Simulation summary

Within HSE, an As dopant on a N site (As$_\text{N}$) in ordered Sc$_{0.125}$Al$_{0.875}$N (Cm, monoclinic) (ordered alloy, Wyckoff position 2a, coordinated by 4 Al at an average distance of 1.94 Å) is found to have a 0–0 transition energy for electron capture starting from charge state +1 of 4.03 eV, a Franck–Condon shift for electron capture at charge +1 of 0.80 eV, an average phonon energy for electron capture in charge state +1 of 62 meV, a lower bound on the HR factor for electron capture at charge +1 of 12.9, a classical activation energy for non-radiative electron capture by a centre of charge +1 of 3.28 eV and an E$_{em}$ (radiative e⁻ capture, initial charge +1) of 3.23 eV.
Within HSE, a La dopant on an Al site (La$_\text{Al}$) in rhombohedral aluminium fluoride (remark: a charge may not be stable) is found to have a 0–0 transition energy for electron capture starting from charge state +1 of 10.01 eV, a Franck–Condon shift for electron capture at charge +1 of 2.70 eV, an average phonon energy for electron capture in charge state +1 of 69 meV, a lower bound on the HR factor for electron capture at charge +1 of 39.3, a classical activation energy for non-radiative electron capture by a centre of charge +1 of 4.95 eV and an E$_{em}$ (radiative e⁻ capture, initial charge +1) of 7.31 eV.